First-principles data

Q: What does transition-state theory on rev-vdW-DF2//r2SCAN+rVV10 give for the reaction Ru(chd)(CO)3 → Ru(chd)(CO)3* (between the inhibitors; Ru(chd)(CO)3 = tricarbonyl(1,3-cyclohexadiene)ruthenium) at a full inhibitor layer of ethanol (bound by EtOH → C2H5O* + ½ H2; 5.7 per nm²), less one molecule per cell, on bare Ru(0001) slab (in-plane cell area 1.57 nm², pressure of the gas 10 Pa) (remark: not checked against measurements; from a constrained structure, not a true saddle; other bonds change too; the top may be a constrained point on the way into the layer; with estimated vibrations)?
A: The log10(r_net / s⁻¹) per site at 150 °C, competing reactions neglected is -11.2, the log10(r_net / s⁻¹) per site at 250 °C, competing reactions neglected is -9.7 and the log10(r_net / s⁻¹) per site at 350 °C, competing reactions neglected is -8.7.

Q: What does transition-state theory on optB88-vdW//r2SCAN+rVV10 give for the reaction MoO2Br2 → MoO2Br2* (in which the surface's N-H bond parts) on AlN(0001) slab in which three of every four top aluminum atoms carry NH2 and the fourth carries NH3 (in-plane cell area 1.00 nm², pressure of the gas 10 Pa) (remark: r2SCAN+rVV10 missed its lab check on sticking probabilities; includes a surface proton's move; the polar slab has an unscreened field; the product can fall back, so it assumes a further step that takes 1 s; with estimated vibrations)?
A: The log10(r_net / s⁻¹) per site at 150 °C, competing reactions neglected is -6.4, the log10(r_net / s⁻¹) per site at 250 °C, competing reactions neglected is -8.0, the log10(r_net / s⁻¹) per site at 350 °C, competing reactions neglected is -9.0 and the log10(r_net / s⁻¹) per site at 450 °C, competing reactions neglected is -9.7.

Task: estimate the transition-state theory on r2SCAN+rVV10 result for the reaction O-H* + Ru(cymene)(chd) → O-Ru(cymene)(chd·H)* (Ru(cymene)(chd) = (1,3-cyclohexadiene)(p-cymene)ruthenium) at a full inhibitor layer of acetic acid (bound by AcOH + OH* → C2H3O2* + H2O; 3.4 per nm²), less one molecule per cell, on OH-terminated amorphous SiO2 (4.1 OH nm⁻²) (in-plane cell area 1.45 nm², pressure of the gas 10 Pa) (remark: not checked against measurements; an unconfirmed saddle; one patch of a glass that a learned potential made; the product can fall back, so it assumes a further step that takes 1 s; the slab has a lower form; with estimated vibrations).
Answer: log10(r_net / s⁻¹) per site at 150 °C, competing reactions neglected -14.3, log10(r_net / s⁻¹) per site at 250 °C, competing reactions neglected -14.7 and log10(r_net / s⁻¹) per site at 350 °C, competing reactions neglected -14.9

Task: estimate the transition-state theory on r2SCAN+rVV10 result for the reaction O-H* + HfCp2Me2 → O-Hf(C5H5)Me2* + CpH (HfCp2Me2 = bis(cyclopentadienyl)dimethylhafnium) on OH-terminated amorphous Al2O3 (7.2 OH nm⁻²) (in-plane cell area 1.11 nm², pressure of the gas 10 Pa) (remark: this method missed its lab check on sticking probabilities; a lower path may exist; includes a surface proton's move; one patch of a glass that a learned potential made; the slab has a lower form; with estimated vibrations).
Answer: log10(r_net / s⁻¹) per site at 150 °C, competing reactions neglected -0.7, log10(r_net / s⁻¹) per site at 250 °C, competing reactions neglected -1.1, log10(r_net / s⁻¹) per site at 350 °C, competing reactions neglected -1.4 and log10(r_net / s⁻¹) per site at 450 °C, competing reactions neglected -1.6